First-principles data

According to DFT (r2SCAN), W3AgRh8 (space group P1) (far pair) has an energy of the pair relative to the two isolated defects of 0.017 eV.
At the r²SCAN-L level, Sb substituting for Si in CdSiP2 (space group I-42d) (1 in 8) shows a substitution energy of 2.2 eV.
At the r²SCAN+D3(BJ)-ATM level, a neutral Hf vacancy in Sc2HfSiO7 (space group Cm) (44-atom cell) shows a net spin magnetic moment per cell of 4 μ_B and a largest on-site spin moment of 0.831 μ_B.
At the hybrid DFT (HSE06) level, the (001) facet of Sr2CuGe2 (space group C2/m) (9.9 Å thick) (remark: doubtful: it includes the strain energy of another functional's geometry) shows a surface formation energy of 0.9 J m-2.
According to SOGGA, a Pb-for-Si substitution (Pb_Si) in CaAl2Si2 (space group P63/mmc) (1 out of 12) has an average DOS within approximately ±0.4 eV of the Fermi level of 0.229 states/eV per atom.
According to hybrid DFT (HSE06), Te substituting for S (next to 2 Au) in LaAuS2 (space group Pc) (1 in 16) has a theoretical maximum bandgap in the neighbourhood of the Fermi energy of 2.455 eV and a theoretical E_LUMO − E_HOMO of 2.455 eV.
At the optPBE-vdW level, BaCu2Al (space group P63/mmc) shows an average DOS within approximately ±0.2 eV of the Fermi level of 0.573 states/eV per atom.
According to DFT-PBEsol, a neutral C vacancy in ZrNbAlC (space group P-6m2) (32-atom cell, from the pure elements) has a defect formation energy of 3.2 eV.
According to hybrid DFT (HSE06), the (010) surface of KRuPb2O6 (space group P21/c) (12.5 Å film) (remark: doubtful) has a WF of 5.5 eV.
According to AM05, a neutral Mo-on-Ta antisite in Ta2NbMo3 (space group P4/mmm) (24-atom cell, from the pure elements) (remark: doubtful: it includes the strain energy of another functional's geometry) has a defect formation energy of 0.3 eV.
According to DFT (r2SCAN), Sc substituting for Hf in Hf2Si (space group I4/mcm) (1 in 16) has a substitution energy of 0.4 eV.
According to DFT-PBEsol, Mg2TaN3 (space group C2/m) has an incompressibility of 194 GPa.
According to DFT (r2SCAN), the (110) surface of HfIrSn (space group F-43m) (4.5 Å film) has an average DOS within approximately ±0.2 eV of the Fermi level of 1.283 states/eV per atom.
According to DFT-PBEsol, the (11-20) facet of MgYCuP2 (space group P3m1) (4.0 Å thick) has a theoretical E_g^dir of 1.105 eV.
According to WC, In6GaP7 (space group Imm2) has a theoretical maximum bandgap in the neighbourhood of the Fermi energy of 0.535 eV and a theoretical E_LUMO − E_HOMO of 0.535 eV.
According to DFT-PBEsol, TiWB2 (space group Amm2) has a unit cell dimension a of 3.060 Å, a b-axis length of 3.156 Å, a lattice constant c of 8.369 Å, a density of 10.41 g/cm^3, a mean nearest-neighbour distance of 2.075 Å and a minimum distance between any two atoms of 1.837 Å.
According to hybrid DFT (HSE06), Nb2Pt3 (space group C2/m) has an average DOS within approximately ±0.4 eV of the Fermi level of 0.475 states/eV per atom.
At the hybrid DFT (HSE06) level, a Ca-for-La substitution (Ca_La) in LiLa2FeO6 (space group R-3) (1 out of 8) (remark: not the ground state) shows a theoretical maximum bandgap in the neighbourhood of the Fermi energy of 2.257 eV, a theoretical E_LUMO − E_HOMO of 0.000 eV, a net spin magnetic moment per cell of 13 μ_B and a largest on-site spin moment of 2.742 μ_B.
According to HSE12, the (001) facet of Sc3SiSe (space group P21/m) (15.1 Å thick) has an average DOS within approximately ±0.2 eV of the Fermi level of 0.262 states/eV per atom.
According to HSE12, the (010) facet of SrCu2In5 (space group C2/m) (7.8 Å thick) has an average DOS within approximately ±0.2 eV of the Fermi level of 0.383 states/eV per atom.
According to HSE12s, the (010) facet of La6BiSe5 (space group C2/m) (19.5 Å thick) (remark: doubtful: it includes the strain energy of another functional's geometry) has a surface formation energy of 0.9 J m-2.
At the r²SCAN+rVV10 level, RbCl2F (space group P4/mmm) shows a theoretical maximum bandgap in the neighbourhood of the Fermi energy of 2.923 eV and a theoretical E_LUMO − E_HOMO of 2.923 eV.
According to DFT (r2SCAN), a neutral Ta antisite on the Ru site (Ta_Ru) in TaRu3B (space group Pm-3m) (supercell of 35 atoms) has an average outward movement of the atoms coordinating the defect site of 0.065 Å and a largest displacement of a host atom of 0.065 Å.
According to DFT (r2SCAN), Cs2ThBrI5 (space group I4mm) has a unit cell dimension a of 8.604 Å and a lattice constant c of 11.84 Å.
At the DFT (LDA) level, a Bi-for-Sn substitution (Bi_Sn) in Pd2Sn (space group Pnma) (1 out of 8) (remark: doubtful: it includes the strain energy of another functional's geometry) shows a substitution energy of 1.3 eV.
According to DFT-PBEsol, a neutral Hg vacancy (site 1 of 3) in CdHg3Zn4S8 (space group P3m1) (48-atom cell) (remark: doubtful) has a net spin magnetic moment per cell of 0.156 μ_B and a largest on-site spin moment of 0.023 μ_B.
At the PBEsol+DMFT level, the (11-20) surface of TiTaW (space group P3m1) (4.5 Å film) shows a maximum dynamically screened moment of a d shell in the paramagnetic state of 0.227 μ_B, a largest equal-time local magnetic moment of any d shell of 1.624 μ_B and a quasiparticle mass enhancement of 1.098.
According to DFT-PBEsol, a neutral Sn-on-Ag antisite in Au9Ag2Sn (space group P4/mmm) (24-atom cell) has an average DOS within approximately ±0.4 eV of the Fermi level of 0.338 states/eV per atom.
According to hybrid DFT (HSE06), InAl3Sb4 (space group R3m) has a theoretical E_g^dir of 1.460 eV.
According to PET-OMat-S (machine-learned potential), a neutral Co-on-Ni antisite in Mo2CoNi (space group P4/mmm) (32-atom cell, from the pure elements) has a defect formation energy of 0.0 eV.
At the vdW-DF3-opt1 level, Ca2RhPd3Ge4 (space group P-4m2) shows an elastic constant C33 of 160.1 GPa, an elastic constant C44 of 39.70 GPa and a Hill-averaged Poisson ratio of 0.353.
At the DFT-PBEsol level, ZrTi4 (space group I4/m) shows a minimum optical phonon frequency ω_min at the Γ point (imaginary modes negative) of 123.6 cm^-1.